Relaxed structures from a DFT study of an ordered monolayer of the phosphonic acid C11H25O3P (R-PO(OH)2 → RPO3H* + ½ H2, R = undecyl) on bare Ir(111)

They can include metastable forms, forms that only their symmetry keeps from distorting, and reference structures, such as a clean host or a free molecule. Many lattices were held, and may come from another functional. Learned potentials proposed many of the starting structures, and made any amorphous part.

A slab (11 C, 24 H, 12 Ir, 3 O and 1 P atoms), relaxed in rev-vdW-DF2 with the first 6 atoms held:
51
Lattice="-4.0664 -2.3477 0 0 -4.6954 0 0 0 42" pbc="T T F"
Ir -2.711 -3.13 1
Ir 0 -3.13 1
Ir -1.355 -0.783 1
Ir -1.355 -3.913 3.213
Ir -2.711 -1.565 3.213
Ir 0 -1.565 3.213
Ir -2.702 -4.694 5.435
Ir -4.061 -2.357 5.444
Ir -1.354 -2.348 5.427
Ir -1.356 -5.475 7.649
Ir 0 -3.125 7.58
Ir -2.711 -3.135 7.65
O -1.432 -5.499 9.823
O -2.585 -3.122 9.792
H -0.587 -4.122 10.236
O -3.937 -5.766 10.401
P -2.482 -1.742 10.435
H -1.053 -2.368 12.193
C -2.064 -1.931 12.179
H -3.206 -3.747 12.427
H -1.992 -5.614 12.615
H -4.026 -6.998 13.027
C -3.04 -2.8 12.972
H -1.534 -3.586 14.302
C -2.52 -3.089 14.38
H -3.642 -4.908 14.701
H -2.331 -2.134 14.906
C -3.446 -3.955 15.228
H -0.363 -1.11 15.326
H -1.896 -4.742 16.515
C -2.882 -4.248 16.618
H -3.994 -6.071 16.959
H -2.684 -3.294 17.143
C -3.792 -5.116 17.482
H -0.708 -2.27 17.587
H -2.235 -5.9 18.765
C -3.219 -5.403 18.869
H -0.262 -0.179 19.248
H -3.015 -4.445 19.383
C -0.059 -3.91 19.75
H -1.042 -3.41 19.851
H -2.563 -2.319 21.043
C -3.546 -6.514 21.141
H -0.575 -1.283 21.549
H -3.34 -5.545 21.634
C -0.386 -0.309 22.036
H -1.372 -4.51 22.111
H -2.912 -3.393 23.401
C -3.889 -2.881 23.439
H -3.739 -6.618 23.964
H -0.499 -1.15 24.052

A slab (11 C, 24 H, 12 Ir, 3 O and 1 P atoms), relaxed in rev-vdW-DF2 with the first 6 atoms held:
51
Lattice="-4.0664 -2.3477 0 0 -4.6954 0 0 0 42" pbc="T T F"
Ir -2.711 -3.13 1
Ir 0 -3.13 1
Ir -1.355 -0.783 1
Ir -1.355 -3.913 3.213
Ir -2.711 -1.565 3.213
Ir 0 -1.565 3.213
Ir -2.706 -4.698 5.417
Ir -4.064 -2.355 5.437
Ir -1.357 -2.347 5.449
Ir -2.703 -3.123 7.625
Ir -0.007 -3.128 7.6
Ir -1.342 -0.791 7.645
O -2.777 -3.211 9.806
O -1.36 -5.385 9.882
H -3.665 -6.514 10.04
O -3.891 -5.521 10
P -2.588 -4.626 10.357
C -2.675 -4.485 12.154
H -1.481 -2.692 12.248
H -3.671 -4.042 12.333
H -2.699 -5.502 12.583
H -0.63 -4.142 12.789
C -1.606 -3.625 12.826
C -1.992 -3.312 14.273
H -2.979 -2.808 14.274
H -0.836 -1.499 14.48
H -2.142 -4.258 14.827
C -0.999 -2.443 15.034
H -0.015 -2.948 15.069
H -2.447 -1.617 16.41
C -1.463 -2.122 16.455
H -0.312 -0.31 16.689
H -1.635 -3.065 17.006
C -0.493 -1.25 17.243
H -3.578 -4.106 17.303
H -1.964 -5.114 18.594
C -0.982 -0.924 18.654
H -3.898 -6.156 18.893
H -1.162 -1.865 19.206
C -0.013 -0.054 19.446
H -3.099 -2.912 19.499
H -1.466 -3.911 20.818
C -0.486 -4.423 20.863
H -3.405 -4.96 21.093
H -0.661 -0.667 21.418
C -3.568 -5.906 21.642
H -2.587 -1.718 21.663
C -4.016 -5.605 23.071
H -0.919 -2.731 23.084
H -3.284 -4.973 23.6
H -0.071 -4.187 23.652

A slab (11 C, 24 H, 12 Ir, 3 O and 1 P atoms), relaxed in rev-vdW-DF2 with the first 6 atoms held:
51
Lattice="-4.0664 -2.3477 0 0 -4.6954 0 0 0 42" pbc="T T F"
Ir -2.711 -3.13 1
Ir 0 -3.13 1
Ir -1.355 -0.783 1
Ir -1.355 -3.913 3.213
Ir -2.711 -1.565 3.213
Ir 0 -1.565 3.213
Ir -2.696 -4.692 5.447
Ir -4.063 -2.351 5.42
Ir -1.359 -2.347 5.437
Ir -4.059 -5.482 7.578
Ir -2.701 -3.141 7.65
Ir -1.36 -0.796 7.652
O -2.761 -3.081 9.823
O -1.277 -0.898 9.791
H -1.149 -3.134 10.246
O -0.184 -3.404 10.425
P -0.032 -0.302 10.441
H -3.903 -4.215 12.183
C -4.052 -3.124 12.18
H -2.132 -5.427 12.394
H -3.152 -2.664 12.627
C -1.245 -5.094 12.961
H -1.327 -3.994 13.033
H -1.188 -2.115 14.271
C -1.256 -1.013 14.36
H -3.4 -5.645 14.63
H -0.347 -0.701 14.909
C -2.489 -5.354 15.186
H -2.546 -4.254 15.304
H -2.434 -2.419 16.437
C -2.491 -6.016 16.563
H -0.562 -3.638 16.905
H -1.572 -1.034 17.106
C -3.703 -5.675 17.424
H -3.772 -4.576 17.534
H -3.595 -2.724 18.698
C -3.649 -6.319 18.809
H -1.706 -3.914 19.214
H -2.709 -6.023 19.311
C -0.763 -3.614 19.708
H -0.814 -2.513 19.815
H -0.621 -0.658 20.988
C -0.683 -4.253 21.094
H -2.798 -4.227 21.535
H -3.807 -6.293 21.583
C -1.854 -3.905 22.01
H -1.925 -2.806 22.104
H -1.69 -5.631 23.336
C -1.733 -4.531 23.399
H -0.813 -4.193 23.906
H -2.589 -4.266 24.04

A slab (22 C, 48 H, 28 Ir, 6 O and 2 P atoms), relaxed in rev-vdW-DF2 with the first 14 atoms held:
106
Lattice="-9.4882 -2.3477 0 0 -4.6954 0 0 0 42" pbc="T T F"
Ir -6.777 -5.478 1
Ir -4.066 -5.478 1
Ir -8.133 -3.13 1
Ir -5.422 -3.13 1
Ir -2.711 -3.13 1
Ir 0 -3.13 1
Ir -1.355 -0.783 1
Ir -8.133 -6.261 3.213
Ir -6.777 -3.913 3.213
Ir -4.066 -3.913 3.213
Ir -1.355 -3.913 3.213
Ir -5.422 -1.565 3.213
Ir -2.711 -1.565 3.213
Ir 0 -1.565 3.213
Ir -8.126 -4.69 5.448
Ir -5.428 -4.694 5.42
Ir -2.695 -4.689 5.439
Ir -9.483 -2.356 5.448
Ir -6.781 -2.345 5.434
Ir -4.068 -2.35 5.412
Ir -1.353 -2.349 5.427
Ir -6.765 -5.469 7.624
Ir -4.059 -5.474 7.568
Ir -5.395 -3.144 7.605
Ir -0.009 -3.129 7.587
Ir -8.15 -3.136 7.655
Ir -2.729 -3.134 7.653
Ir -1.366 -0.785 7.671
O -6.677 -5.533 9.726
O -8.002 -3.072 9.801
O -1.344 -0.849 9.867
O -5.477 -3.104 9.961
O -2.965 -2.856 10.036
H -4.51 -2.8 10.14
H -0.769 -4.138 10.306
P -6.814 -2.251 10.292
O -0.494 -3.182 10.548
P -1.711 -2.161 10.584
H -5.604 -5.011 11.942
C -6.911 -2.035 12.074
H -7.875 -6.214 12.23
C -1.936 -1.736 12.331
H -2.764 -1.006 12.373
H -0.385 -0.237 12.464
C -5.755 -5.879 12.611
H -6.973 -3.019 12.569
H -4.819 -1.77 12.573
H -2.275 -2.653 12.85
H -9.327 -4.21 12.886
C -0.682 -1.155 13
H -4.778 -3.616 13.872
C -5.996 -5.395 14.039
H -6.961 -4.851 14.081
H -9.035 -6.187 14.53
H -3.917 -5.032 14.482
C -4.879 -4.489 14.547
C -0.896 -0.826 14.481
H -1.804 -4.896 14.585
H -6.112 -1.566 14.718
H -8.28 -3.022 14.987
C -9.206 -2.424 15.105
H -1.1 -1.756 15.05
H -3.911 -2.196 15.799
C -5.081 -4.008 15.981
H -6.056 -3.488 16.065
H -2.993 -3.603 16.339
H -8.18 -4.981 16.533
C -3.964 -3.084 16.459
C -9.399 -6.764 16.581
H -5.151 -4.882 16.657
H -0.868 -3.874 16.703
H -7.301 -6.434 17.01
C -8.265 -5.903 17.14
H -0.011 -0.648 17.18
H -2.962 -0.812 17.725
C -4.113 -2.635 17.911
H -5.087 -2.123 18.041
H -2.015 -2.223 18.195
C -2.984 -1.714 18.366
H -7.255 -3.708 18.505
C -8.432 -5.521 18.612
H -4.154 -3.524 18.569
H -9.402 -5.004 18.75
H -6.335 -5.137 18.979
C -7.305 -4.624 19.127
H -8.489 -6.437 19.231
H -1.935 -4.167 19.628
C -3.076 -1.295 19.833
H -4.044 -5.482 20.013
H -0.97 -0.886 20.045
C -1.929 -5.075 20.26
H -6.244 -2.436 20.453
H -3.087 -2.196 20.476
C -7.442 -4.23 20.597
H -8.405 -3.703 20.753
H -5.339 -3.87 20.937
C -6.298 -3.341 21.088
H -7.492 -5.142 21.222
C -1.978 -4.682 21.735
H -2.922 -4.166 21.98
H -1.15 -4.006 22.003
H -1.91 -0.875 22.385
C -6.432 -2.936 22.555
H -7.37 -2.384 22.732
H -5.598 -2.291 22.874
H -6.442 -3.822 23.211

A slab (22 C, 48 H, 28 Ir, 6 O and 2 P atoms), relaxed in rev-vdW-DF2 with the first 14 atoms held:
106
Lattice="-9.4882 -2.3477 0 0 -4.6954 0 0 0 42" pbc="T T F"
Ir -6.777 -5.478 1
Ir -4.066 -5.478 1
Ir -8.133 -3.13 1
Ir -5.422 -3.13 1
Ir -2.711 -3.13 1
Ir 0 -3.13 1
Ir -1.355 -0.783 1
Ir -8.133 -6.261 3.213
Ir -6.777 -3.913 3.213
Ir -4.066 -3.913 3.213
Ir -1.355 -3.913 3.213
Ir -5.422 -1.565 3.213
Ir -2.711 -1.565 3.213
Ir 0 -1.565 3.213
Ir -8.132 -4.696 5.44
Ir -5.416 -4.693 5.443
Ir -2.719 -4.7 5.412
Ir -6.775 -2.354 5.449
Ir -4.075 -2.346 5.434
Ir -1.351 -2.349 5.406
Ir -9.476 -7.037 5.452
Ir -6.788 -5.474 7.588
Ir -5.418 -3.138 7.643
Ir -2.687 -3.136 7.571
Ir -1.38 -0.777 7.585
Ir -4.047 -5.479 7.653
Ir -8.137 -3.127 7.668
Ir -0.025 -3.118 7.667
O -5.221 -3.191 9.732
O -4.031 -5.576 9.774
O -8.104 -3.203 9.871
O -0.125 -2.967 9.888
H -0.831 -4.416 10.325
H -7.194 -1.876 10.342
P -5.034 -1.834 10.42
O -6.495 -5.866 10.549
P -9.265 -3.963 10.539
O -1.066 -0.675 10.566
H -3.515 -2.715 11.988
C -4.459 -2.152 12.1
H -7.926 -4.9 12.239
C -8.86 -4.313 12.263
H -5.779 -3.843 12.352
H -0.797 -3.601 12.423
H -4.213 -1.183 12.57
H -8.633 -3.351 12.759
C -5.484 -2.941 12.919
C -0.48 -2.723 13.012
H -6.403 -2.333 13.028
H -1.373 -2.078 13.106
H -4.077 -3.973 14.202
H -8.591 -6.141 14.293
C -4.985 -3.347 14.305
C -0.032 -3.198 14.396
H -6.349 -5.007 14.508
H -1.373 -4.894 14.457
H -4.675 -2.446 14.872
H -9.25 -4.677 15.026
C -6.048 -4.113 15.089
C -1.092 -4.04 15.106
H -6.961 -3.488 15.169
H -2.014 -3.44 15.23
H -4.704 -5.176 16.408
H -9.201 -2.803 16.355
C -0.646 -4.564 16.471
C -5.613 -4.548 16.486
H -1.972 -1.581 16.502
H -6.982 -6.214 16.621
H -5.322 -3.659 17.081
H -0.384 -3.712 17.125
C -6.701 -5.328 17.223
C -1.706 -0.728 17.158
H -2.634 -4.831 17.271
H -7.616 -4.706 17.288
H -0.349 -1.842 18.428
C -1.281 -1.251 18.529
C -6.297 -5.781 18.625
H -2.613 -2.959 18.561
H -5.382 -1.706 18.558
H -7.651 -2.768 18.723
H -6.023 -4.899 19.236
C -2.355 -2.098 19.209
H -1.022 -0.396 19.181
C -7.391 -1.882 19.334
H -3.282 -1.498 19.297
H -8.315 -5.966 19.383
H -1.038 -3.216 20.517
C -1.956 -2.601 20.595
H -3.322 -4.279 20.651
H -6.087 -2.947 20.688
C -7.007 -2.333 20.742
H -8.345 -4.026 20.83
H -1.687 -1.738 21.234
C -3.055 -3.411 21.285
H -6.746 -6.144 21.356
C -8.103 -3.136 21.441
H -3.966 -2.789 21.351
H -9.029 -2.532 21.475
H -1.761 -4.522 22.651
C -2.662 -3.887 22.683
H -6.8 -4.175 22.85
C -7.722 -3.567 22.856
H -3.468 -4.471 23.154
H -8.516 -4.169 23.327
H -2.439 -3.031 23.341
H -7.536 -2.693 23.501

A slab (22 C, 48 H, 28 Ir, 6 O and 2 P atoms), relaxed in rev-vdW-DF2 with the first 14 atoms held:
106
Lattice="-9.4882 -2.3477 0 0 -4.6954 0 0 0 42" pbc="T T F"
Ir -6.777 -5.478 1
Ir -4.066 -5.478 1
Ir -8.133 -3.13 1
Ir -5.422 -3.13 1
Ir -2.711 -3.13 1
Ir 0 -3.13 1
Ir -1.355 -0.783 1
Ir -8.133 -6.261 3.213
Ir -6.777 -3.913 3.213
Ir -4.066 -3.913 3.213
Ir -1.355 -3.913 3.213
Ir -5.422 -1.565 3.213
Ir -2.711 -1.565 3.213
Ir 0 -1.565 3.213
Ir -8.148 -4.705 5.406
Ir -5.414 -4.696 5.421
Ir -6.765 -2.352 5.403
Ir -0.011 -0.003 5.423
Ir -2.702 -4.69 5.463
Ir -4.061 -2.345 5.455
Ir -1.354 -2.349 5.485
Ir -6.792 -5.486 7.576
Ir -4.093 -5.477 7.621
Ir -8.106 -3.141 7.56
Ir -5.467 -3.13 7.641
Ir -9.452 -5.483 7.656
Ir -2.716 -3.113 7.661
Ir -1.331 -0.783 7.666
O -9.358 -5.605 9.76
O -5.49 -3.266 9.799
O -2.875 -3.031 9.843
O -1.3 -0.717 9.864
O -3.968 -5.311 9.952
H -7.902 -3.463 9.976
H -2.985 -0.876 10.041
P -4.144 -3.731 10.337
P -0.176 -4.562 10.503
O -8.348 -3.076 10.778
C -4.216 -3.757 12.137
H -1.42 -3.405 12.145
C -0.573 -4.109 12.205
H -8.531 -4.934 12.297
H -5.189 -4.214 12.393
H -3.154 -1.897 12.446
H -3.436 -4.466 12.459
H -4.906 -1.782 12.707
H -0.905 -0.32 12.745
H -8.015 -6.509 12.917
C -8.86 -5.798 12.901
C -4.027 -2.429 12.87
C -9.162 -5.337 14.327
H -7.704 -3.743 14.343
H -0.547 -2.305 14.325
H -2.95 -3.402 14.448
C -3.79 -2.688 14.359
H -2.669 -0.871 14.705
H -4.67 -3.206 14.787
H -7.082 -5.295 14.924
H -9.454 -6.205 14.953
C -7.966 -4.625 14.961
C -3.458 -1.464 15.209
H -4.338 -5.496 15.293
C -8.203 -4.183 16.404
H -9.097 -3.529 16.445
H -6.771 -2.56 16.393
H -2.081 -2.532 16.465
C -2.962 -1.875 16.595
H -8.446 -5.069 17.025
H -1.866 -4.748 17.007
H -6.116 -4.099 16.972
C -7.011 -3.446 17.015
H -3.731 -2.5 17.087
C -2.576 -0.727 17.524
H -3.468 -4.807 17.756
H -5.826 -6.065 18.432
C -7.247 -3.002 18.458
H -8.15 -2.36 18.499
H -1.044 -1.83 18.565
C -1.944 -1.236 18.819
H -5.165 -2.895 19.038
H -7.478 -3.889 19.081
C -6.065 -2.248 19.065
H -0.865 -4.123 19.328
H -2.64 -1.942 19.309
C -1.552 -4.842 19.815
H -2.449 -4.259 20.101
H -7.205 -5.828 20.527
H -4.868 -4.873 20.468
C -6.311 -1.786 20.501
H -9.472 -3.63 20.771
C -5.122 -5.738 21.111
H -6.558 -2.661 21.132
H -4.235 -1.704 21.094
C -0.888 -0.716 21.068
H -1.567 -1.455 21.536
H -9.345 -5.945 21.63
C -0.502 -4.359 22.105
H -1.411 -3.822 22.435
C -5.377 -5.262 22.541
H -6.252 -4.592 22.586
H -4.513 -4.713 22.946
H -8.349 -3.124 23.011
H -5.58 -1.418 23.212
C -9.274 -2.606 23.317
H -0.423 -0.996 23.833
H -8.997 -6.526 24.048

A slab (22 C, 48 H, 28 Ir, 6 O and 2 P atoms), relaxed in rev-vdW-DF2 with the first 14 atoms held:
106
Lattice="-9.4882 -2.3477 0 0 -4.6954 0 0 0 42" pbc="T T F"
Ir -6.777 -5.478 1
Ir -4.066 -5.478 1
Ir -8.133 -3.13 1
Ir -5.422 -3.13 1
Ir -2.711 -3.13 1
Ir 0 -3.13 1
Ir -1.355 -0.783 1
Ir -8.133 -6.261 3.213
Ir -6.777 -3.913 3.213
Ir -4.066 -3.913 3.213
Ir -1.355 -3.913 3.213
Ir -5.422 -1.565 3.213
Ir -2.711 -1.565 3.213
Ir 0 -1.565 3.213
Ir -8.122 -4.699 5.407
Ir -2.719 -4.69 5.433
Ir -6.772 -2.351 5.425
Ir -4.076 -2.339 5.448
Ir -1.368 -2.336 5.43
Ir -0.004 -0.003 5.409
Ir -5.422 -4.695 5.48
Ir -9.474 -5.475 7.567
Ir -8.154 -3.136 7.592
Ir -2.684 -3.114 7.601
Ir -1.314 -0.784 7.629
Ir -6.806 -5.483 7.659
Ir -4.078 -5.475 7.657
Ir -5.439 -3.134 7.655
O -2.808 -3.189 9.84
O -1.304 -0.578 9.765
O -6.964 -5.651 9.922
O -3.914 -5.468 9.881
O -5.411 -3.038 9.901
H -3.781 -2.893 9.977
H -7.653 -4.265 10.216
P -2.631 -4.753 10.294
O -7.922 -3.282 10.276
P -6.647 -2.343 10.491
H -1.165 -2.822 11.729
C -2.437 -4.558 12.07
H -0.291 -4.284 12.179
C -6.538 -2.232 12.298
H -5.313 -5.154 12.368
H -3.354 -4.07 12.442
C -1.203 -3.701 12.399
H -2.377 -0.854 12.548
H -7.503 -6.48 12.604
H -6.546 -3.27 12.681
H -4.423 -1.951 12.653
C -5.373 -1.434 12.882
H -0.051 -1.444 13.571
C -1.228 -3.242 13.855
H -2.184 -2.714 14.049
H -8.6 -5.197 14.079
C -0.072 -2.324 14.243
C -5.505 -5.918 14.397
H -4.301 -4.127 14.443
H -1.24 -4.122 14.526
H -6.469 -5.413 14.607
H -3.403 -0.904 14.813
H -5.564 -2.203 14.909
C -4.368 -5.086 14.992
H -8.498 -2.397 15.494
C -0.163 -1.872 15.699
H -1.133 -1.361 15.861
H -7.546 -3.806 15.967
C -8.516 -3.299 16.136
H -3.325 -2.968 16.381
H -0.186 -2.762 16.357
C -4.501 -4.779 16.485
H -5.47 -4.278 16.673
H -2.396 -4.401 16.823
C -3.365 -3.89 16.995
H -4.532 -5.721 17.064
H -7.476 -5.751 17.431
C -8.62 -2.883 17.603
H -0.103 -0.03 17.772
H -6.516 -2.472 17.86
C -7.484 -1.97 18.056
H -8.643 -3.789 18.24
H -2.315 -1.683 18.293
C -3.471 -3.504 18.471
H -1.364 -3.097 18.746
H -4.44 -3 18.651
C -2.332 -2.591 18.927
H -3.486 -4.417 19.096
H -6.426 -4.445 19.34
C -7.559 -6.274 19.532
H -5.453 -5.859 19.737
H -8.527 -5.774 19.733
C -6.413 -5.359 19.962
H -7.557 -2.491 20.158
H -1.234 -0.381 20.2
C -2.414 -2.182 20.398
H -0.3 -1.81 20.641
H -3.372 -1.657 20.585
C -1.254 -1.286 20.836
H -2.438 -3.088 21.033
C -6.456 -4.981 21.442
H -7.397 -4.466 21.696
H -5.624 -4.31 21.713
H -6.386 -5.876 22.082
C -1.323 -0.884 22.308
H -2.262 -5.047 22.532
H -0.488 -0.222 22.588
H -1.283 -1.77 22.963

A slab (22 C, 48 H, 28 Ir, 6 O and 2 P atoms), relaxed in rev-vdW-DF2 with the first 14 atoms held:
106
Lattice="-9.4882 -2.3477 0 0 -4.6954 0 0 0 42" pbc="T T F"
Ir -6.777 -5.478 1
Ir -4.066 -5.478 1
Ir -8.133 -3.13 1
Ir -5.422 -3.13 1
Ir -2.711 -3.13 1
Ir 0 -3.13 1
Ir -1.355 -0.783 1
Ir -8.133 -6.261 3.213
Ir -6.777 -3.913 3.213
Ir -4.066 -3.913 3.213
Ir -1.355 -3.913 3.213
Ir -5.422 -1.565 3.213
Ir -2.711 -1.565 3.213
Ir 0 -1.565 3.213
Ir -8.117 -4.689 5.448
Ir -2.721 -4.694 5.431
Ir -9.482 -2.347 5.401
Ir -6.776 -2.347 5.438
Ir -1.361 -2.35 5.402
Ir -5.421 -4.701 5.452
Ir -4.055 -2.34 5.471
Ir -8.172 -3.131 7.64
Ir -5.425 -3.124 7.594
Ir -0.026 -3.125 7.567
Ir -1.346 -0.789 7.57
Ir -6.787 -5.475 7.669
Ir -4.074 -5.471 7.686
Ir -2.69 -3.128 7.667
O -8.44 -2.957 9.735
O -6.868 -5.578 9.831
O -4.136 -5.238 9.831
O -2.437 -3.272 9.822
H -2.017 -1.81 10.433
H -6.319 -4.103 10.458
P -7.368 -2.18 10.505
P -2.982 -4.532 10.551
O -6.152 -3.166 10.807
O -1.824 -0.892 10.825
H -8.845 -5.623 11.81
H -4.101 -3.018 11.931
C -8.069 -6.365 12.078
C -3.477 -3.896 12.162
H -9.39 -3.363 12.284
H -5.021 -5.376 12.503
H -7.288 -5.823 12.64
H -2.553 -3.53 12.648
C -8.679 -2.801 12.912
C -4.239 -4.853 13.084
H -7.889 -3.504 13.234
H -3.561 -0.939 13.474
H -0.646 -3.822 13.787
H -5.568 -3.322 13.813
C -9.411 -6.935 14.13
C -4.888 -4.085 14.239
H -1.37 -1.49 14.31
H -6.408 -5.567 14.664
H -8.693 -6.395 14.778
H -4.109 -3.521 14.79
C -0.668 -0.934 14.962
C -5.663 -4.964 15.22
H -9.443 -4.032 15.356
H -4.978 -5.695 15.691
H -2.144 -4.241 15.705
H -7.064 -3.428 15.824
C -1.437 -4.988 16.116
C -6.383 -4.159 16.303
H -2.904 -1.866 16.381
H -7.908 -5.637 16.717
H -0.729 -4.411 16.745
H -5.643 -3.554 16.865
C -2.202 -1.274 17.002
C -7.174 -5.027 17.281
H -1.499 -2.005 17.445
H -3.679 -4.535 17.664
H -6.492 -5.753 17.765
H -8.591 -3.498 17.869
C -2.976 -5.262 18.115
C -7.911 -4.226 18.354
H -4.457 -2.112 18.444
H -9.441 -5.704 18.749
H -2.269 -4.656 18.717
H -7.18 -3.619 18.925
C -3.745 -1.507 19.041
C -8.705 -5.103 19.321
H -3.044 -2.232 19.498
H -5.197 -4.73 19.683
H -8.025 -5.836 19.795
H -0.638 -1.239 19.931
C -4.504 -5.462 20.142
C -9.436 -4.312 20.405
H -6.015 -2.272 20.483
H -3.788 -4.86 20.737
H -1.452 -3.463 20.81
H -8.704 -3.703 20.972
C -5.288 -1.687 21.078
C -0.728 -2.848 21.378
H -4.599 -2.428 21.524
H -6.713 -4.877 21.763
H -0.033 -3.565 21.855
H -2.177 -1.34 22.002
C -6.017 -5.622 22.185
C -1.463 -2.049 22.454
H -6.599 -6.299 22.83
H -5.303 -5.08 22.827
H -2.027 -2.706 23.135
H -0.756 -1.463 23.063

A slab (11 C, 24 H, 16 Ir, 3 O and 1 P atoms), relaxed in rev-vdW-DF2 with the first 8 atoms held:
55
Lattice="-5.4218 0 0 0 -4.6954 0 0 0 42" pbc="T T F"
Ir -2.711 -3.13 1
Ir 0 -3.13 1
Ir -4.066 -0.783 1
Ir -1.355 -0.783 1
Ir -4.066 -3.913 3.213
Ir -1.355 -3.913 3.213
Ir -2.711 -1.565 3.213
Ir 0 -1.565 3.213
Ir -2.705 -4.695 5.42
Ir -4.072 -2.347 5.417
Ir -1.349 -2.341 5.437
Ir -0.012 -4.684 5.456
Ir -2.723 -3.136 7.588
Ir -4.05 -0.779 7.582
Ir -5.396 -3.127 7.656
Ir -1.368 -0.778 7.658
O -5.257 -2.932 9.787
O -1.445 -0.885 9.834
H -2.014 -4.148 10.37
P -0.993 -2.216 10.486
O -2.251 -3.189 10.605
H -4.734 -0.081 11.597
H -3.809 -1.516 12.052
C -0.525 -1.805 12.172
C -4.701 -0.921 12.317
H -1.411 -1.299 12.599
H -0.408 -2.752 12.727
H -3.198 -3.49 13.306
C -4.601 -0.39 13.75
H -0.067 -4.458 13.96
H -2.458 -0.254 13.975
C -3.339 -4.286 14.063
H -4.672 -1.239 14.458
H -1.72 -2.311 15.096
C -3.357 -3.679 15.468
H -4.17 -2.932 15.536
H -1.244 -3.816 15.896
C -2.031 -3.037 15.874
H -3.616 -4.468 16.201
H -0.292 -1.157 16.865
C -2.074 -2.327 17.228
H -2.796 -1.49 17.182
C -0.706 -1.802 17.666
H -0.005 -2.654 17.76
H -2.466 -3.02 17.999
H -4.305 -4.651 18.594
H -1.386 -0.135 18.872
C -0.723 -1.016 18.978
C -4.751 -0.557 19.41
H -4.098 -1.441 19.525
H -1.172 -1.637 19.778
H -5.385 -3.543 20.61
C -4.751 -4.44 20.703
H -3.736 -4.108 20.972
H -5.141 -0.34 21.545

A slab (11 C, 24 H, 16 Ir, 3 O and 1 P atoms), relaxed in rev-vdW-DF2 with the first 8 atoms held:
55
Lattice="-5.4218 0 0 0 -4.6954 0 0 0 42" pbc="T T F"
Ir -2.711 -3.13 1
Ir 0 -3.13 1
Ir -4.066 -0.783 1
Ir -1.355 -0.783 1
Ir -4.066 -3.913 3.213
Ir -1.355 -3.913 3.213
Ir -2.711 -1.565 3.213
Ir 0 -1.565 3.213
Ir -0.003 -4.694 5.417
Ir -4.06 -2.346 5.417
Ir -1.359 -2.344 5.436
Ir -2.696 -4.685 5.457
Ir -5.407 -3.132 7.589
Ir -4.079 -0.774 7.58
Ir -1.342 -0.775 7.648
Ir -2.736 -3.122 7.661
O -2.858 -2.91 9.824
O -1.231 -0.882 9.813
H -0.673 -4.165 10.272
O -0.4 -3.203 10.474
P -1.656 -2.22 10.468
C -1.962 -1.796 12.199
H -2.731 -1.002 12.2
H -0.129 -0.629 12.184
H -2.391 -2.673 12.716
C -0.657 -1.321 12.865
H -5.405 -2.188 12.989
H -4.415 -4.216 13.989
H -1.52 -4.44 14.076
C -0.842 -0.611 14.206
C -4.922 -0.131 14.764
H -1.339 -1.282 14.933
H -4.263 -1.005 14.935
H -3.145 -2.975 15.758
H -0.247 -3.126 15.877
C -5.021 -4.007 16.05
C -3.655 -3.546 16.561
H -3.017 -4.431 16.75
H -0.106 -4.604 16.835
H -1.842 -1.664 17.501
H -4.358 -1.801 17.633
C -3.721 -2.686 17.823
C -2.345 -2.231 18.31
H -1.708 -3.118 18.492
H -4.227 -3.254 18.629
H -0.512 -0.355 19.233
H -3.018 -0.48 19.397
C -2.386 -1.373 19.576
C -1 -0.928 20.045
H -0.366 -1.82 20.206
H -2.887 -1.937 20.388
H -1.657 -3.88 21.181
C -1.036 -0.085 21.319
H -0.028 -4.451 21.618
H -1.465 -0.657 22.159

A slab (11 C, 24 H, 16 Ir, 3 O and 1 P atoms), relaxed in rev-vdW-DF2 with the first 8 atoms held:
55
Lattice="2.7109 4.6954 0 -2.7109 4.6954 0 0 0 42" pbc="T T F"
Ir 0 1.565 1
Ir -1.355 3.913 1
Ir 1.355 3.913 1
Ir 0 6.261 1
Ir 0 3.13 3.213
Ir -1.355 5.478 3.213
Ir 1.356 5.478 3.213
Ir 0 7.826 3.213
Ir 1.349 2.345 5.426
Ir -1.348 2.351 5.437
Ir -2.703 4.701 5.45
Ir -0.008 4.689 5.428
Ir 1.362 3.919 7.594
Ir 0 6.257 7.586
Ir 0.015 1.57 7.669
Ir -1.348 3.919 7.675
O 0.069 1.673 9.775
O -1.309 3.867 9.795
H -0.111 6.114 10.207
P -0.941 2.562 10.527
O 0.463 6.429 10.953
H 0.549 3.765 11.846
C -0.21 3.002 12.105
H -1.661 5.94 12.153
H -0.981 3.509 12.713
C 0.45 1.84 12.86
H -0.324 1.166 13.273
H -0.694 7.84 13.552
H 0.139 5.511 13.836
C 1.356 2.363 13.977
C -0.478 5.986 14.622
H 0.745 2.866 14.751
H -1.112 5.183 15.048
H 1.041 7.374 15.282
H 1.995 5.062 15.569
C 0.431 6.554 15.712
C 1.358 5.519 16.35
H -0.189 7.024 16.499
H 0.749 4.692 16.766
H 0.138 2.233 17.036
H -1.62 4.607 17.323
C -0.47 1.406 17.454
C -2.256 5.07 18.101
H 1.601 6.561 18.231
H -0.157 8.943 18.522
H -0.754 6.471 18.793
H 0.194 4.156 19.031
C -1.364 5.642 19.204
C -0.44 4.593 19.825
H 0.718 1.397 19.996
H -1.054 3.76 20.214
H 1.057 5.987 20.587
C 0.442 5.144 20.944
H 1.126 4.373 21.336
H -0.167 5.512 21.786
